DFT results

RPBE gives CsCl-type LiAg in Pm-3m, cubic a formation energy of -0.23 eV per atom.